DFT results

orthorhombic AlCo2Nd2 (space group Immm), gap: HSE06, wavelength: 193, period: 100, width: 30, height: 150
functional: Meep, on PBEsol
wire grid's extinction ratio at 193 nm: 15.4 dB
wire grid's transmittance at 193 nm: 27 %

GaGeO3 (space group P-31m)
functional: Meep, on r2SCAN with the gap of HSE06
wire grid's extinction ratio at 193 nm: 12.2 dB
wire grid's transmittance at 193 nm: 50 %

Sr2Zn2Al (space group Immm)
functional: Meep, on r2SCAN
wire grid's extinction ratio at 193 nm: 4.3 dB
wire grid's transmittance at 193 nm: 19 %

3C-silicon carbide (space group F-43m)
functional: Meep, on r2SCAN with the gap of HSE06
wire grid's extinction ratio at 193 nm: 13.8 dB
wire grid's transmittance at 193 nm: 4 %

tetragonal In3CdCs (space group I4mm)
functional: Meep, on r2SCAN+rVV10
wire grid's extinction ratio at 193 nm: -0.6 dB
wire grid's transmittance at 193 nm: 16 %

monoclinic Sn3NiY3 (space group C2/m)
functional: Meep, on r2SCAN
wire grid's extinction ratio at 193 nm: 17.2 dB
wire grid's transmittance at 193 nm: 31 %

tetragonal Al15Au3Cu2La5 (space group I4mm)
functional: Meep, on r2SCAN
wire grid's extinction ratio at 193 nm: 10.5 dB
wire grid's transmittance at 193 nm: 27 %

orthorhombic nickel selenate (NiSeO4) (space group Cmcm)
functional: Meep, on r2SCAN+U with the gap of HSE06
wire grid's extinction ratio at 193 nm: 17.8 dB
wire grid's transmittance at 193 nm: 40 %

cubic HfLa3O (space group Pm-3m)
functional: Meep, on r2SCAN
wire grid's extinction ratio at 193 nm: 7.7 dB
wire grid's transmittance at 193 nm: 20 %

monoclinic Y5Ge2O12 (space group C2/m)
functional: Meep, on r2SCAN
wire grid's extinction ratio at 193 nm: 8.6 dB
wire grid's transmittance at 193 nm: 55 %

orthorhombic VMg2O3 (space group Immm)
functional: Meep, on r2SCAN+U with the gap of HSE06
wire grid's extinction ratio at 193 nm: 1.4 dB
wire grid's transmittance at 193 nm: 88 %

monoclinic InAu6Cu5 (space group P2/m)
functional: Meep, on r2SCAN
wire grid's extinction ratio at 193 nm: 16.4 dB
wire grid's transmittance at 193 nm: 26 %

monoclinic Ga3InO6 (space group Cm)
functional: Meep, on r2SCAN with the gap of HSE06
wire grid's extinction ratio at 193 nm: 9.6 dB
wire grid's transmittance at 193 nm: 56 %

orthorhombic AlNi2Ho2 (space group Immm)
functional: Meep, on r2SCAN
wire grid's extinction ratio at 193 nm: 15.4 dB
wire grid's transmittance at 193 nm: 26 %

rhombohedral InCdAsS (space group R3m)
functional: Meep, on r2SCAN with the gap of HSE06
wire grid's extinction ratio at 193 nm: 25.0 dB
wire grid's transmittance at 193 nm: 29 %

rhombohedral Bi3Te2Se2 (space group R-3m)
functional: Meep, on r2SCAN
wire grid's extinction ratio at 193 nm: 1.5 dB
wire grid's transmittance at 193 nm: 14 %

orthorhombic nickel(II) arsenate (Ni3(AsO4)2) (space group Cmce)
functional: Meep, on r2SCAN+U with the gap of HSE06
wire grid's extinction ratio at 193 nm: 19.6 dB
wire grid's transmittance at 193 nm: 38 %

rhombohedral Bi10Te3 (space group R-3m)
functional: Meep, on r2SCAN
wire grid's extinction ratio at 193 nm: 7.4 dB
wire grid's transmittance at 193 nm: 20 %

Bi2Ge2S5 (space group P-3m1)
functional: Meep, on r2SCAN+rVV10 with the gap of HSE06
wire grid's extinction ratio at 193 nm: 8.7 dB
wire grid's transmittance at 193 nm: 26 %

PrRhIn4 (space group Pmma)
functional: Meep, on r2SCAN+rVV10
wire grid's extinction ratio at 193 nm: 12.5 dB
wire grid's transmittance at 193 nm: 28 %